Calculations on Cr1 S2 Sn1 in No. 166 (↑↑↓) with WC yield a density of states within about 0.4 eV of the Fermi energy of 0.532 states/eV per atom, a spin polarization P close to the Fermi level of 19.98 %, a maximum local spin moment of 2.512 μ_B and an energy relative to the ferromagnetically initialized state of -0.522 meV per Cr atom.